Computed values

According to RPBE//rev-vdW-DF2, pentaniobium trisilicide (I4/mcm) has a formation enthalpy at 298 K including harmonic vibrational contributions of -0.675 eV atom⁻¹.
According to r2SCAN+rVV10, a shorted capacitor of tetragonal (P4mm) PbTiO3 (001) between Pt(001) electrodes (16 cation planes thick, ending in TiO2 below and PbO above, fcc Pt strained to fit the film, abrupt single-domain model, polarized away from the top interface, planes counted from the interface that the polarization points away from) (remark: not checked against measurements) has an out-of-plane polar shift between the cation and anion sublattices at cation layer 7 of 0.34 Å, an out-of-plane polar shift between the cation and anion sublattices at cation layer 8 of 0.27 Å, an out-of-plane polar shift between the cation and anion sublattices at cation layer 9 of 0.34 Å, an out-of-plane polar shift between the cation and anion sublattices at cation layer 10 of 0.27 Å, an out-of-plane polar shift between the cation and anion sublattices at cation layer 11 of 0.34 Å and an out-of-plane polar shift between the cation and anion sublattices at cation layer 12 of 0.27 Å.
According to scalar-relativistic CCSD(T), an isolated neutral Cd–La atom pair (lowest state found, E(AB) − E(A) − E(B)) (remark: not checked against measurements; less sure, as one determinant describes the pair poorly) has a pair interaction energy at an interatomic distance of 2.2 Å of 3.606 eV.
At the r2SCAN+rVV10 level, polar orthorhombic (Pca21) HfO2 with Mg on 3.12% of the cation sites and compensating vacancies on 1.56% of the O sites ((111) film at -3% biaxial strain, one quasi-random Hf31MgO63 cell, uniform polarization reversal through the tetragonal structure) (remark: this method missed its lab check; real films switch at far lower fields) shows an intrinsic coercive field from the maximum slope of the switching path, forward of 11.2 MV/cm and an intrinsic coercive field for backward switching, from the steepest slope of the energy path of 8.2 MV/cm.